LAK on r2SCAN geometries gives an O atom (bonded to 2 Ga and 1 Zn; 3.32 Å from the defect) at interstitial H (charge -1; as a hydroxyl; nearest metals Zn at 2.4 Å, Ga at 2.4 Å, Ga at 2.4 Å, Zn at 2.5 Å and Ga at 2.6 Å) in a-Ga-Zn-O (cation ratio Ga:Zn = 2:1) (remark: such values missed their lab check; a learned potential made the glass; metals trap two of the electrons; includes a lasting rearrangement of the glass) a ¹⁷O QCC (C_Q) of 5.47 MHz.
HSE06 on r2SCAN geometries predicts that an O atom (bonded to 3 Ga; 3.63 Å from the defect) at interstitial H (charge -1; as a hydroxyl; nearest metals Ga at 2.3 Å, Ga at 2.5 Å, Ga at 2.6 Å, Ga at 2.7 Å and Ga at 2.7 Å) in a-In-Ga-O (cation ratio In:Ga = 1:5) (remark: such values missed their lab check; a learned potential made the glass; metals trap two of the electrons, and in HSE06 such forms are almost never as stable as charge +1; includes a lasting rearrangement of the glass) has a ¹⁷O QCC (C_Q) of 7.15 MHz.
HSE06 on r2SCAN geometries gives an O atom (bonded to 2 Ga and 1 Zn; 3.50 Å from the defect) at interstitial H (charge -1; as a hydroxyl; nearest metals Ga at 2.3 Å, Ga at 2.5 Å, Ga at 2.6 Å, Zn at 2.6 Å and In at 2.6 Å) in amorphous In-Ga-Zn oxide (In:Ga:Zn = 2:1:2) (remark: such values missed their lab check; a learned potential made the glass; metals trap two of the electrons, and in HSE06 such forms are almost never as stable as charge +1; includes a lasting rearrangement of the glass) a ¹⁷O QCC (C_Q) of 4.51 MHz.
HSE06 on r2SCAN geometries predicts that an O atom (bonded to 2 In, 1 Ga and 1 Zn; 3.40 Å from the defect) at an O vacancy with one H 2.4 Å away (charge -1; as H on metal; the missing O was bonded to 1 In, 1 Ga and 2 Zn; the metals nearest to the vacant site are In at 1.7 Å, In at 1.9 Å, Ga at 2.5 Å, In at 2.5 Å and In at 3.4 Å) in amorphous In-Ga-Zn oxide (In:Ga:Zn = 3:2:1) (remark: such values missed their lab check; a learned potential made the glass; it may ionize in a larger cell; metals trap two of the electrons, and in HSE06 such forms are almost never as stable as charge +1) has a ¹⁷O QCC (C_Q) of 2.42 MHz.
LAK on r2SCAN geometries predicts that an O atom (of a hydroxyl; neighbours Ga at 1.91 Å (which has 4 O), Zn at 2.23 Å (5 O), In at 2.30 Å (6 O); H at 1.012 Å; 1.01 Å from the defect) at interstitial H (charge +1; as a hydroxyl; nearest metals Ga at 2.2 Å, Zn at 2.4 Å, Zn at 2.6 Å, Ga at 2.9 Å and In at 2.9 Å) in non-crystalline In–Ga–Zn oxide with [In]:[Ga]:[Zn] = 2:1:3 (remark: such values missed their lab check; a learned potential made the glass) has a ¹⁷O QCC (C_Q) of 4.12 MHz and a quadrupolar asymmetry of 0.87.
DFT-r2SCAN predicts that an O atom (bonded to 1 In, 1 Ga and 1 Zn; 3.22 Å from the defect) at an O vacancy (charge 0; the missing O was bonded to 1 In, 1 Ga and 1 Zn; nearest metals Ga at 1.7 Å, In at 1.8 Å, Zn at 1.9 Å, Ga at 3.7 Å and In at 4.0 Å) in non-crystalline In–Ga–Zn oxide with [In]:[Ga]:[Zn] = 1:2:1 (remark: such values missed their lab check; a learned potential made the glass) has a ¹⁷O QCC (C_Q) of 4.23 MHz and a quadrupolar asymmetry of 0.48.
LAK on r2SCAN geometries gives an O atom (bonded to 2 In and 1 Ga; 3.26 Å from the defect) at an O vacancy holding one H (charge +1; as H on metal; the missing O was bonded to 2 In and 2 Ga; nearest metals Ga at 1.9 Å, In at 2.3 Å, Ga at 2.4 Å, In at 2.5 Å and Ga at 3.4 Å) in a-In-Ga-O (cation ratio In:Ga = 3:1) (remark: such values missed their lab check; a learned potential made the glass; the structure isn't a minimum in HSE06; includes a lasting rearrangement of the glass) a ¹⁷O QCC (C_Q) of 5.93 MHz.
LAK on r2SCAN geometries gives an O atom (bonded to 2 In and 1 Ga; 2.92 Å from the defect) at an O vacancy (charge +2; the missing O was bonded to 2 In and 1 Ga; nearest metals In at 2.2 Å, In at 2.3 Å, Ga at 2.8 Å, Ga at 3.3 Å and Ga at 3.5 Å) in amorphous In-Ga oxide (In:Ga = 1:2) (remark: such values missed their lab check; a learned potential made the glass; includes a lasting rearrangement of the glass) a ¹⁷O QCC (C_Q) of 5.79 MHz.
LAK on r2SCAN geometries gives an O atom (bonded to 1 Ga and 3 Zn; 3.96 Å from the defect) at an O vacancy with one H 3.5 Å away (charge -1; as H on metal; the missing O was bonded to 3 In and 1 Ga; the metals nearest to the vacant site are In at 1.6 Å, In at 1.8 Å, In at 2.2 Å, Zn at 3.5 Å and Ga at 3.6 Å) in amorphous InGaZnO4 (remark: such values missed their lab check; a learned potential made the glass; metals trap two of the electrons, and in HSE06 such forms are almost never as stable as charge +1) a ¹⁷O QCC (C_Q) of 1.12 MHz.
DFT-r2SCAN gives an O atom (bonded to 1 In and 3 Zn; 3.22 Å from the defect) at an O vacancy holding one H (charge +1; as H on metal; the missing O was bonded to 3 In and 2 Zn; nearest metals Zn at 1.9 Å, In at 2.1 Å, In at 2.5 Å, In at 2.7 Å and Zn at 2.7 Å) in a-In-Zn-O (cation ratio In:Zn = 1:2) (remark: such values missed their lab check; a learned potential made the glass; the sign means little, as η is near 1) a ¹⁷O QCC (C_Q) of -2.61 MHz and a quadrupolar asymmetry of 0.92.
DFT-r2SCAN gives an O atom (bonded to 2 In and 1 Ga; 3.05 Å from the defect) at an O vacancy (charge +2; the missing O was bonded to 3 In; nearest metals In at 2.2 Å, In at 2.4 Å, In at 2.7 Å, Ga at 2.8 Å and Zn at 3.3 Å) in non-crystalline In–Ga–Zn oxide with [In]:[Ga]:[Zn] = 2:3:1 (remark: such values missed their lab check; a learned potential made the glass) a ¹⁷O QCC (C_Q) of 6.43 MHz and a quadrupolar asymmetry of 0.33.
LAK on r2SCAN geometries predicts that an O atom (bonded to 3 In and 1 Ga; 3.82 Å from the defect) at an O vacancy holding two H (charge +2; as one H on metal and a hydroxyl; the missing O was bonded to 1 In and 2 Ga; nearest metals Ga at 2.0 Å, Ga at 2.1 Å, In at 2.4 Å, In at 3.0 Å and Ga at 3.7 Å) in a-In-Ga-O (cation ratio In:Ga = 2:1) (remark: such values missed their lab check; a learned potential made the glass) has a ¹⁷O QCC (C_Q) of -3.55 MHz.
DFT-r2SCAN predicts that an O atom (bonded to 4 Zn; 3.84 Å from the defect) at an O vacancy (charge +2; the missing O was bonded to 4 Zn; nearest metals Zn at 2.3 Å, Zn at 2.4 Å, Zn at 2.6 Å, Zn at 3.3 Å and Zn at 3.4 Å) in a-Ga-Zn-O (cation ratio Ga:Zn = 1:5) (remark: such values missed their lab check; a learned potential made the glass) has a ¹⁷O QCC (C_Q) of -1.68 MHz and a quadrupolar asymmetry of 0.58.
HSE06 on r2SCAN geometries gives an O atom (bonded to 2 Ga and 1 Zn; 3.36 Å from the defect) at interstitial H (charge -1; as a hydroxyl; nearest metals Ga at 2.4 Å, Ga at 2.6 Å, Zn at 2.7 Å, Ga at 2.8 Å and Ga at 2.8 Å) in a-Ga-Zn-O (cation ratio Ga:Zn = 1:1) (remark: such values missed their lab check; a learned potential made the glass; metals trap two of the electrons) a ¹⁷O QCC (C_Q) of 5.17 MHz.
LAK on r2SCAN geometries predicts that an O atom (bonded to 2 Ga and 1 Zn; to 2 Ga and 2 Zn without the defect; 3.15 Å from the defect) at an O vacancy (charge +2; the missing O was bonded to 1 Ga and 3 Zn; nearest metals Zn at 2.0 Å, Zn at 2.0 Å, Ga at 2.2 Å, Zn at 2.8 Å and Ga at 3.0 Å) in non-crystalline In–Ga–Zn oxide with [In]:[Ga]:[Zn] = 1:3:6 (remark: such values missed their lab check; a learned potential made the glass; includes a lasting rearrangement of the glass) has a ¹⁷O QCC (C_Q) of 4.07 MHz.
DFT-r2SCAN predicts that an O atom (bonded to 2 In, 1 Ga and 1 Zn; 3.44 Å from the defect) at interstitial H (charge -1; as a hydroxyl; nearest metals Zn at 2.4 Å, Zn at 2.4 Å, Zn at 2.4 Å, Ga at 2.6 Å and In at 2.7 Å) in amorphous In-Ga-Zn oxide (In:Ga:Zn = 5:1:6) (remark: such values missed their lab check; a learned potential made the glass; it may ionize in a larger cell; metals trap two of the electrons, and in HSE06 such forms are almost never as stable as charge +1; includes a lasting rearrangement of the glass; the sign means little, as η is near 1) has a ¹⁷O QCC (C_Q) of -1.83 MHz and a quadrupolar asymmetry of 0.98.
HSE06 on r2SCAN geometries gives an O atom (bonded to 4 In at 2.12 to 2.55 Å) in amorphous In-Zn oxide (In:Zn = 2:1) (defect-free, quenched sample 6) (remark: such values missed their lab check; a learned potential made the glass) a ¹⁷O QCC (C_Q) of 2.17 MHz.
LAK on r2SCAN geometries predicts that an O atom (bonded to 3 In; 2.75 Å from the defect) at interstitial H (charge -1; as a hydroxyl; nearest metals Zn at 2.6 Å, In at 2.6 Å, In at 2.7 Å, In at 2.8 Å and In at 2.8 Å) in a-In-Zn-O (cation ratio In:Zn = 5:1) (remark: such values missed their lab check; a learned potential made the glass; it may ionize in a larger cell; metals trap two of the electrons, and in HSE06 such forms are almost never as stable as charge +1; includes a lasting rearrangement of the glass) has a ¹⁷O QCC (C_Q) of 3.84 MHz.
DFT-r2SCAN predicts that an O atom (bonded to 3 In; 3.16 Å from the defect) at interstitial H (charge -1; as H on metal; nearest metals In at 1.9 Å, In at 2.8 Å, In at 2.8 Å, In at 3.1 Å and In at 3.5 Å) in amorphous In2O3 (remark: such values missed their lab check; a learned potential made the glass; usually not the lowest form at this charge) has a ¹⁷O QCC (C_Q) of 5.39 MHz and a quadrupolar asymmetry of 0.80.
DFT-r2SCAN predicts that an O atom (bonded to 1 In and 3 Zn; 3.71 Å from the defect) at an O vacancy holding one H (charge -1; as H on metal; the missing O was bonded to 1 In, 1 Ga and 1 Zn; nearest metals Ga at 1.8 Å, Zn at 2.5 Å, In at 2.6 Å, Zn at 3.0 Å and In at 3.5 Å) in non-crystalline In–Ga–Zn oxide with [In]:[Ga]:[Zn] = 4:2:3 (remark: such values missed their lab check; a learned potential made the glass; it may ionize in a larger cell; metals trap two of the electrons, and in HSE06 such forms are almost never as stable as charge +1) has a ¹⁷O QCC (C_Q) of -1.87 MHz and a quadrupolar asymmetry of 0.89.
HSE06 on r2SCAN geometries predicts that an O atom (neighbours Ga at 1.86 Å (which has 4 O), In at 2.08 Å (6 O), In at 2.20 Å (6 O); 2.85 Å from the defect) at an O vacancy holding one H (charge -1; as H on metal; the missing O was bonded to 1 In, 1 Ga and 2 Zn; nearest metals Ga at 2.0 Å, Zn at 2.1 Å, Zn at 2.1 Å, In at 2.5 Å and Ga at 3.3 Å) in amorphous In-Ga-Zn oxide (In:Ga:Zn = 3:1:2) (remark: such values missed their lab check; a learned potential made the glass; it may ionize in a larger cell; metals trap two of the electrons, and in HSE06 such forms are almost never as stable as charge +1) has a ¹⁷O QCC (C_Q) of -4.59 MHz and a quadrupolar asymmetry of 0.69.
HSE06 on r2SCAN geometries gives an O atom (bonded to 1 In, 1 Ga and 1 Zn; 2.64 Å from the defect) at an O vacancy holding one H (charge -1; as H on metal; the missing O was bonded to 4 In; nearest metals In at 1.7 Å, In at 1.8 Å, In at 2.2 Å, In at 2.4 Å and Zn at 3.2 Å) in non-crystalline In–Ga–Zn oxide with [In]:[Ga]:[Zn] = 5:1:3 (remark: such values missed their lab check; a learned potential made the glass; it may ionize in a larger cell; metals trap two of the electrons, and in HSE06 such forms are almost never as stable as charge +1; the sign means little, as η is near 1) a ¹⁷O QCC (C_Q) of -4.63 MHz.
HSE06 on r2SCAN geometries predicts that an O atom (bonded to 2 In and 2 Zn; 3.34 Å from the defect) at interstitial H (charge -1; as H on metal; nearest metals In at 1.8 Å, In at 1.9 Å, Zn at 2.9 Å, Zn at 3.0 Å and Zn at 3.2 Å) in a-In-Zn-O (cation ratio In:Zn = 1:1) (remark: such values missed their lab check; a learned potential made the glass; usually not the lowest form at this charge) has a ¹⁷O QCC (C_Q) of 3.71 MHz.
DFT-r2SCAN predicts that an O atom (bonded to 2 Ga at 1.84 to 1.90 Å) in amorphous Ga2O3 (defect-free, quenched sample 5) (remark: such values missed their lab check; a learned potential made the glass; the sign means little, as η is near 1) has a ¹⁷O QCC (C_Q) of 5.21 MHz and a quadrupolar asymmetry of 0.96.